{"formula": "a-SiO₂ slab with 4.1 surface OH per nm²", "case": "p-toluidine adsorbed, surface cell area 1.45 nm²", "xc": "r²SCAN+rVV10", "remark": "one patch of a glass that a learned potential made; the slab has a lower form", "d(N_ads–H_surf), shortest [Å]": 1.78, "net QTAIM (Bader) charge of the adsorbed species [e]": 0.10}
{"formula": "removal of one chlorine atom from an isolated RuCl₃(OH) molecule to leave RuCl₂(OH)", "xc": "B2GP-PLYP-D3(BJ)//ωB97X-D3(BJ)", "remark": "not checked against measurements; a ground state's spin is unsure", "bond dissociation energy (BDE) at 0 K [eV]": 2.72}
{"formula": "AlCl₃ on β-Si₃N₄(0001) with 6.0 Cl and 6.0 NH per nm²", "case": "intact molecule, surface coverage 0.67 nm^-2", "xc": "r²SCAN+rVV10", "deformation energy of the surface [eV]": 0.09, "E_def(adsorbate) [eV]": 0.16, "interaction energy of the deformed adsorbate and surface [eV]": -0.74, "nonlocal dispersion component of E_ads [eV]": -0.26, "ΔE_ZPE on adsorption [eV]": 0.02, "highest harmonic wavenumber of the adsorbate [cm-1]": 590}
{"formula": "Ge at the Σ17 (530)[001] symmetric tilt grain boundary in bcc Mo", "case": "one solute atom per 0.87 nm²", "xc": "RPBE", "remark": "only its sign in r2SCAN was checked against measurements", "ΔW_sep per solute atom (Rice-Wang), as-cleaved solute site, negative for embrittlement [eV]": -1.43}
{"formula": "wurtzite AlN with Y on 8.33% of the cation sites, with the dopants filling adjacent basal planes in turn", "case": "stress-free, Al44Y4N48 cell", "xc": "r2SCAN meta-GGA", "remark": "the same calculation in r2SCAN+rVV10 missed its lab check", "electromechanical coupling coefficient k_t² [%]": 7.3}
{"formula": "low-density a-InGaZnO₄ (ρ = 4.75 g/cm³)", "case": "In atom (bonded to 5 O; 3.86 Å from the defect) at an O vacancy (charge +2; the missing O was bonded to 2 In and 1 Ga; nearest metals In at 1.9 Å, In at 2.5 Å, Ga at 2.7 Å, Ga at 3.4 Å and In at 3.8 Å)", "xc": "r2SCAN meta-GGA", "remark": "such values missed their lab check, which had only other elements; a learned potential made the glass", "¹¹⁵In quadrupolar coupling constant C_Q [MHz]": -208, "η (EFG)": 0.66}
{"formula": "otherwise H-covered 3C-SiC(001)-2×1", "case": "band of the bend of CH bonded to C and Si (the lower in wavenumber of 2 such; one mode per cell) at the reacting site after the step C2H2(g) → C2H2* (at the two atoms of one dimer (bare Si and bare Si)), 1.5 nm² surface cell", "xc": "r²SCAN+rVV10", "remark": "not checked against measurements; the product may have lower forms", "IR intensity per cell with the field normal to the surface [km/mol]": 0.0}
{"formula": "a-In–Ga–Zn–O with cation ratio In:Ga:Zn = 5:1:3", "case": "In atom (bonded to 5 O; 3.68 Å from the defect) at an O vacancy (charge 0; the missing O was bonded to 3 In and 1 Zn; nearest metals In at 1.7 Å, In at 1.9 Å, Zn at 2.2 Å, In at 2.7 Å and In at 3.5 Å)", "xc": "r2SCAN meta-GGA", "remark": "such values missed their lab check, which had only other elements; a learned potential made the glass", "¹¹⁵In quadrupolar coupling constant C_Q [MHz]": -169, "η (EFG)": 0.50}
{"formula": "surface reaction AlH₂(N(CH₃)₃)(ads) → AlH₂(ads) + N(CH₃)₃(ads) on Rh(111)", "xc": "harmonic transition-state theory on RPBE//rev-vdW-DF2", "log10 k_fwd (s⁻¹) at 200 °C": 2.9, "log10 k_fwd (s⁻¹) at 300 °C": 4.8, "log10 k_fwd (s⁻¹) at 400 °C": 6.1}
{"formula": "disilicon dinitride oxide", "sg": "Cmc2₁", "case": "N_O-V_O, charge -1, atom: Si with 4 N at 1.62 to 1.77 Å, 1.6 Å from the defect", "xc": "r2SCAN meta-GGA", "ground-state Bader charge of Si [e]": 3.08, "Bader charge difference Δq of Si (defective minus pristine crystal) [e]": -0.05}
{"formula": "gas-phase reaction Si(CH3)2(N(CH3)2)2 + Si(NH2)4 → Si(CH3)2(NH2)(N(CH3)2) + Si(NH2)3(N(CH3)2)", "case": "second reactant: a molecular model of an amino group; surface modeled: silicon nitride", "xc": "transition-state theory with Eckart tunneling on r²SCAN-D4//ωB97X-D3(BJ)", "remark": "not checked against measurements; one step's saddle wasn't found in DFT", "log₁₀[k_∞(100 °C)/(cm³ molec⁻¹ s⁻¹)]": -33.6, "log₁₀[k_∞(200 °C)/(cm³ molec⁻¹ s⁻¹)]": -30.0, "log₁₀[k_∞(300 °C)/(cm³ molec⁻¹ s⁻¹)]": -27.7, "log₁₀[k_∞(400 °C)/(cm³ molec⁻¹ s⁻¹)]": -26.0}
{"formula": "bixbyite indium oxide", "case": "Ru_In, charge +2, spin 3/2, on the In site with 6 O at a mean 2.18 Å, about S6 symmetry, nucleus: In with 6 O at 2.17 to 2.23 Å, 5.08 Å from the atom with the most spin, mean of 6 alike", "xc": "HSE06 hybrid DFT", "C_Q(¹¹⁵In) [MHz]": 157, "quadrupole asymmetry parameter": 0.23, "site spin magnetisation (Voronoi-cell integration) [electrons]": 0.000}
{"formula": "amorphous In-Ga-Zn oxide (In:Ga:Zn = 2:1:1)", "case": "O atom (bonded to 1 In, 2 Ga and 1 Zn; 2.76 Å from the defect) at an O vacancy holding one H (charge -1; as H on metal; the missing O was bonded to 2 In and 1 Ga; nearest metals In at 1.9 Å, Ga at 2.1 Å, In at 2.3 Å, Zn at 2.7 Å and Zn at 3.2 Å)", "xc": "HSE06 on r²SCAN geometries", "remark": "such values missed their lab check; a learned potential made the glass; it may ionize in a larger cell; metals trap two of the electrons, and in HSE06 such forms are almost never as stable as charge +1", "¹⁷O QCC (C_Q) [MHz]": -2.79}
{"formula": "an O vacancy with added H near the interface of La-doped HfO2/SiO2 on Si(001)", "case": "0.2 Å into the amorphous HfO2 from interface 2, the first interface of SiO2 with HfO2", "xc": "HISS", "remark": "one site in one model; the passivant doesn't stay bonded at the defect; includes a wider rearrangement of the stack; its depth differs with its charge; the same calculation in HSE06 missed its lab check", "thermodynamic transition level ε(+3/+1) relative to the Si valence band maximum [eV]": 0.83}
{"formula": "gas-phase reaction W(OiPr)6 → W(OiPr)5 + OiPr", "xc": "ωB97M-V//PBE0-D3(BJ)", "remark": "not checked against measurements", "bond-breaking enthalpy at 298 K [kJ/mol]": 315.2, "ΔG (298 K, 1 bar) [kJ/mol]": 245, "ΔG (500 K, 1 bar) [kJ/mol]": 196, "ΔG (700 K, 1 bar) [kJ/mol]": 148}
{"formula": "isolated system of one neutral manganese atom and one neutral copper atom", "case": "lowest electronic state found, head-on collision, vs. center-of-mass energy", "xc": "scalar-relativistic MP2", "remark": "not checked against measurements; less sure, as one determinant describes the pair poorly", "internuclear separation at closest approach for E = 100 eV [Å]": 0.943, "internuclear separation at closest approach for E = 1000 eV [Å]": 0.523}
{"formula": "polar orthorhombic zirconia", "case": "Pᵢ", "xc": "DD-RSH-CAM", "remark": "a lower state may be missing; this method missed its lab check", "(+3/+1) CTL above the VBM [eV]": 4.41, "(+3/+1) CTL below the CBM [eV]": 2.06}
{"formula": "single magnesium solute atom on a substitutional site 0.7 Å below the (10-10) surface of ruthenium", "xc": "RPBE on rescaled rev-vdW-DF2 geometries", "remark": "the same calculation in rev-vdW-DF2 missed its lab check on pure metals", "E_sub (Mg replacing Ru, solid Mg and Ru as references) [eV]": -0.39, "solute segregation energy (zero at the corresponding site 4.6 Å deep, negative where this site is more stable) [eV]": -1.00}
{"formula": "Hf₀.₅Zr₀.₅O₂ (polar orthorhombic Pca2₁) doped with Dy on 6.25% of the cation sublattice and charge-balanced by vacancies on 1.56% of O sites", "case": "fully relaxed, one Hf₁₅Zr₁₅Dy₂O₆₃ special quasirandom structure (SQS), single-domain, x_1 along the long axis and x_3 along P, with P referenced to fluorite", "xc": "GGA-PBEsol", "remark": "not checked against measurements", "d33 [pm/V]": -2.3, "d31 [pm/V]": -1.6, "d32 [pm/V]": -2.7, "d15 [pm/V]": -2.5, "d24 [pm/V]": 8.6, "clamped-film piezoelectric coefficient d33,f along c [pm/V]": -3.74}
{"formula": "gaseous Ge2H4", "case": "name: digermene", "xc": "ωB97M-V without VV10//ωB97X-D3(BJ)", "remark": "not checked against measurements", "mean static electronic polarizability volume α′ [Å³]": 12.3}
{"formula": "bare (111)-oriented copper surface", "case": "intact adsorbed ethylene glycol, areal coverage of 1.14 per square nanometer", "xc": "r²SCAN on r²SCAN+rVV10 geometries", "adsorbate-modified work function [eV]": 4.29}
{"formula": "amorphous In-Zn oxide (In:Zn = 1:2)", "case": "In atom (neighbours O at 2.07, 2.12, 2.17 and 2.17 Å; nearest metal Zn at 3.09 Å; 1.96 Å from the defect) at an O vacancy (charge +1; the missing O was bonded to 4 In; nearest metals In at 1.9 Å, In at 2.0 Å, In at 2.5 Å, Zn at 2.9 Å and In at 3.0 Å)", "xc": "HSE06 on r²SCAN geometries", "remark": "a learned potential made the glass; it may ionize in a larger cell; this form is never the stable one in HSE06", "l = 0 component of the spin population in the atom's PAW augmentation sphere [electrons]": 0.027, "p-projected spin density integrated over the atomic PAW sphere [electrons]": 0.017, "spin-up minus spin-down d occupation in the atom's PAW sphere [electrons]": 0.010}
{"formula": "quartz-type germanium dioxide", "case": "Asᵢ", "xc": "r²SCAN with HSE06 band edges", "remark": "a lower state may be missing; an unsure finite-size correction; the host's gap may be too narrow; the carriers probably lie mostly on the host's atoms", "(+3/+1) CTL above the VBM [eV]": 2.59, "(+3/+1) CTL below the CBM [eV]": 2.89}
{"formula": "a-SiO₂ with OH:Si = 1:6 (Si₃₆O₇₅H₆ cell)", "case": "reaction Si-OH + H2 → Si-H + H2O of one molecule with one Si-OH bond, at a representative 1.62 Å Si–O bond, with the attacked Si coordinated by 4 O, and the leaving O by 1 H and 1 Si at 124° to that bond", "xc": "PBE0-D3(BJ) on r²SCAN+rVV10 geometries", "remark": "barely checked against measurements; the glass is a bond-switching model; probably about 0.2 eV too low, to judge by coupled cluster on molecules", "TS energy (relative to the isolated molecule and bare glass) [eV]": 2.24, "activation barrier ΔE‡ referenced to the molecule's most stable precursor state at the bond [eV]": 2.24}